Relaxed structures from a DFT study of an ordered monolayer of the phosphonic acid C12H27O3P (R-PO(OH)2 → RPO3H* + H*, R = dodecyl, H* on a surface anion) on bare monoclinic HfO2(001)

They can include metastable forms, forms that only their symmetry keeps from distorting, and reference structures, such as a clean host or a free molecule. Many lattices were held, and may come from another functional. Learned potentials proposed many of the starting structures, and made any amorphous part.

A slab (24 C, 54 H, 24 Hf, 54 O and 2 P atoms), relaxed in rev-vdW-DF2 with the first 18 atoms held:
158
Lattice="-10.179 5.1842 0 -5.0895 -5.1842 0 0 0 48" pbc="T T F"
O -11.226 -1.498 1
O -6.136 -1.498 1
O -11.226 3.686 1
O -13.978 1.035 1.263
O -8.889 1.035 1.263
O -3.799 1.035 1.263
Hf -12.462 -0.235 1.895
Hf -7.373 -0.235 1.895
Hf -2.283 -0.235 1.895
Hf -4.983 -2.785 2.099
Hf -10.072 2.399 2.099
Hf -4.983 2.399 2.099
O -8.629 -1.515 2.667
O -3.539 -1.515 2.667
O -8.629 3.67 2.667
O -6.546 -3.885 2.998
O -11.635 1.299 2.998
O -6.546 1.299 2.998
O -11.333 -1.21 3.566
O -6.236 -1.22 3.56
O -11.331 3.965 3.575
O -4.225 -3.576 4.009
O -9.325 1.616 4.02
O -4.225 1.611 4.007
Hf -7.694 -2.377 4.45
Hf -2.601 -2.386 4.469
Hf -7.696 2.806 4.457
Hf -5.42 -4.974 4.83
Hf -10.542 0.227 4.838
Hf -5.419 0.207 4.825
O -8.926 -0.981 5.246
O -3.809 -0.987 5.264
O -8.923 4.185 5.275
O -7.003 1.284 5.746
O -7.003 -3.893 5.756
O -12.115 1.288 5.766
O -11.663 -1.36 6.126
O -6.562 -1.36 6.12
O -1.458 -1.367 6.171
O -4.662 -4.237 6.697
O -9.787 0.94 6.737
O -4.655 0.935 6.693
Hf -13.188 -0.233 7.094
Hf -8.119 -0.243 7.054
Hf -2.973 -0.211 7.078
Hf -5.866 -2.814 7.469
Hf -5.885 2.346 7.456
Hf -10.934 2.395 7.567
O -9.338 -1.665 7.843
O -4.209 -1.632 7.856
O -9.296 3.541 7.927
O -7.382 -3.895 8.421
O -7.465 1.27 8.381
O -12.494 1.255 8.468
O -12.028 -1.279 8.711
O -7.029 -1.255 8.699
O -1.879 -1.205 8.791
O -5.047 -3.523 9.335
O -5.15 1.647 9.343
O -10.164 1.692 9.497
Hf -8.626 -2.338 9.727
Hf -3.486 -2.266 9.701
Hf -8.419 2.724 9.793
Hf -6.353 0.153 10.035
Hf -11.343 0.105 10.055
Hf -1.238 0.324 10.168
O -9.736 -0.918 10.517
O -4.607 -0.838 10.476
O -9.672 4.338 10.554
H -3.71 0.379 10.861
O -3.045 1.158 10.894
O -7.559 1.359 11.004
O -12.581 1.525 11.165
O -7.12 -1.602 11.302
O -12.417 -1.222 11.32
H -14.243 -0.477 11.304
O -2.09 -1.293 11.398
O -5.745 -3.714 11.895
H -6.85 3.298 11.854
H -9.942 1.885 12.197
P -12.242 2.617 12.302
P -6.461 -2.462 12.448
C -10.586 2.332 12.977
H -8.642 -3.18 13.133
O -5.437 -1.572 13.231
H -10.179 3.341 13.175
H -4.464 -1.947 13.268
H -10.482 -0.454 13.28
O -3.097 -2.554 13.388
C -7.718 -2.907 13.665
H -12.118 0.084 13.732
H -1.781 0.306 13.854
C -11.067 0.053 14.075
H -7.918 -2.004 14.27
C -10.546 1.479 14.253
C -7.231 -4.082 14.528
H -6.091 2.451 14.482
H -9.495 1.447 14.593
H -4.119 0.284 14.811
H -11.124 1.984 15.045
H -7.623 3.172 15.011
H -6.359 -3.768 15.134
H -2.355 -1.437 15.267
C -6.557 3.05 15.291
C -10.986 -0.757 15.369
C -3.225 0.505 15.426
H -9.925 -0.875 15.663
H -6.693 0.3 15.77
H -3.514 -3.499 15.902
C -2.739 -0.793 16.075
H -11.466 -0.177 16.181
H -3.54 1.237 16.192
H -4.785 -1.46 16.322
H -8.199 1.021 16.368
C -7.121 0.905 16.594
C -6.459 2.283 16.612
H -1.883 -0.58 16.741
C -3.811 -1.58 16.836
H -9.518 4.623 16.783
C -3.488 -3.075 16.925
H -5.393 2.169 16.883
H -7.222 -1.832 17.084
H -12.629 1.977 17.286
H -6.912 2.893 17.417
H -5.485 -3.637 17.544
H -8.717 -1.102 17.688
H -10.254 2.405 17.681
C -4.438 -3.854 17.834
C -14.393 -0.182 17.804
C -7.639 -1.224 17.912
H -3.945 -1.163 17.853
C -6.968 0.149 17.915
H -13.324 -0.4 17.991
H -5.893 0.033 18.148
H -2.707 1.23 18.387
H -10.99 0.109 18.546
H -1.04 -0.662 18.694
H -7.392 0.759 18.736
C -10.026 2.723 18.719
C -10.156 4.242 18.82
H -4.33 -3.488 18.874
H -8.974 2.43 18.9
H -4.174 1.988 19.016
C -8.188 -3.346 19.225
C -7.484 -1.988 19.227
H -6.408 -2.132 19.444
H -11.986 2.261 19.5
C -10.796 0.45 19.577
C -10.936 1.968 19.689
H -9.776 0.126 19.843
H -9.88 4.567 19.842
H -7.882 -1.374 20.058
H -11.499 -0.077 20.242
H -3.44 0.09 20.496
C -2.932 1.068 20.534
H -10.713 2.288 20.723
H -1.868 0.883 20.752
H -3.354 1.632 21.381
